Computed values

Q: What does PBE give for ScTaO4 in P-4m2 (remark: doubtful)?
A: The average electron effective mass is 0.69 mₑ.

Task: estimate the r2SCAN result for HfO4Zr in P4/nbm.
Answer: average electron effective mass 0.85 mₑ

Q: What does PBEsol give for CO8Si3 in C2?
A: The average electron effective mass is 0.52 mₑ.

Q: What does PBEsol give for YInSi2O7 in C2?
A: The average electron effective mass is 0.47 mₑ.

Task: estimate the PBE result for Li2NbO6Ta in R-3.
Answer: average electron effective mass 0.60 mₑ

Q: What does AM05 give for ScGe2TaO6 in Fm-3m?
A: The average electron effective mass is 0.28 mₑ.

Q: What does PBE+D3 give for Ag3O3P in R3c?
A: The average electron effective mass is 0.52 mₑ.

Task: estimate the PBE+D3(BJ) result for Mo2S3Se5W2 in Pm (remark: doubtful).
Answer: average electron effective mass 0.60 mₑ

Q: What does PBE give for Mg8S7Se in P3m1 (-1% uniaxial strain along [0001])?
A: The average electron effective mass is 0.25 mₑ.

Q: What does GFN1-xTB (tight binding) give for GeN8Si4Sn in Pm (ε_biax = +2.4% in the (001) plane)?
A: The average electron effective mass is 1.61 mₑ.

Q: What does PBE give for O4TaY in I4_1md?
A: The average electron effective mass is 1.03 mₑ.

Q: What does PBEsol give for GeSi2N4 in P21/m (-1.5% biaxial strain in the (001) plane)?
A: The average electron effective mass is 0.44 mₑ.